Task: estimate the HISS result for the O-centered Al₂O dangling bond near the monolayer MoS₂–amorphous Al₂O₃ interface after H addition (at a depth of 2.1 Å in amorphous Al₂O₃ from interface 2) (remark: one site in one model; shallow levels aren't counted; a lower structure may be missing).
Answer: stable charge across the gap of monolayer MoS2 0.00 e